Simulation summary

With r2SCAN+rVV10, we obtain for the (11-20) face of Al<sub>2</sub>S<sub>6</sub>Zn<sub>3</sub> (R3) a surface energy σ of 0.75 J/m^2.
Calculations on the (331) face of Hf<sub>2</sub>IrTc (Fm-3m) with DFT-r2SCAN yield a surface energy σ of 2.84 J/m^2.
Calculations on the (001) surface of Ag2CuTaTe4 (P-42m) with DFT-r2SCAN yield a surface energy σ of 0.35 J/m^2.
Calculations on the (211) face of GeIn<sub>2</sub>S (I-42d) with DFT-r2SCAN yield a surface energy σ of 0.56 J/m^2.